First-principles data

[DFT (PBEsol)] AgLaCdF6 (P-6): conduction-band effective mass = 0.47 m_0
[optPBE-vdW] NiO2 (P63mc), 2D sheet, 1 layer: conduction-band effective mass = 1.04 m_0
[r2SCAN+rVV10] La4N2O3 (C2/m): conduction-band effective mass = 1.00 m_0
[DFT (PBEsol)] MgBeSi2As2P2 (C2): conduction-band effective mass = 0.42 m_0
[rSCAN] AlSiO3 (P-31m) (remark: doubtful): conduction-band effective mass = 2.39 m_0
[rVV10] InGaSSe (P3m1), 2D sheet, 4 layers (remark: doubtful: the gap is so narrow that the bands may be inverted): conduction-band effective mass = 0.15 m_0
[SCAN+rVV10] CsTiTe2 (C2/c) (remark: doubtful): conduction-band effective mass = 1.68 m_0
[r2SCAN meta-GGA] Al2Se5 (C2/m), 2D sheet, 4 layers: conduction-band effective mass = 0.26 m_0
[vdW-DF-C09] Cs2TaVCl12 (P2/m) (remark: doubtful: it relaxed to a cell whose proportions differ from the given one's by over 8%): conduction-band effective mass = 1.43 m_0
[r2SCAN+D4+SOC] CsAcTe2 (R-3m): conduction-band effective mass = 0.49 m_0
[DFT (PBEsol)] Al5PAsSb3 (Imm2): conduction-band effective mass = 0.32 m_0
[r2SCAN meta-GGA] CdMgZn3O5 (P1): conduction-band effective mass = 0.21 m_0
[r2SCAN+rVV10] Ba3Ca3AsP5 (R3): conduction-band effective mass = 0.29 m_0
[DFT-LDA] BiIn3S6 (P21/m): conduction-band effective mass = 0.41 m_0
[vdW-DF2] Ag2PbBr4 (C2/m): conduction-band effective mass = 0.43 m_0
[PBEsol+D3(BJ)] 3R-Lu2CCl2: conduction-band effective mass = 0.42 m_0
[GLLB-SC] Mg2Hg2TeSe3 (Pm): conduction-band effective mass = 0.13 m_0
[DFT-LDA] Pb3CdS2Se2 (R-3m) (remark: doubtful): conduction-band effective mass = 0.21 m_0
[LDA+SOC] SbTeCl (P3m1): conduction-band effective mass = 0.15 m_0
[HSE06 hybrid DFT] MgCd4O5 (I-4): conduction-band effective mass = 0.22 m_0
[HSE06+D3] AlGaS2F2 (Pm): conduction-band effective mass = 0.32 m_0
[PBEsol+D3(BJ)] SrBiO3 (R3): conduction-band effective mass = 2.55 m_0
[TASK] Ga2SiTe (I-42d) (remark: doubtful): conduction-band effective mass = 0.18 m_0
[DFT (PBEsol)] HgZn2S3 (P21) (remark: doubtful: it relaxed to a cell whose proportions differ from the given one's by over 8%): conduction-band effective mass = 0.12 m_0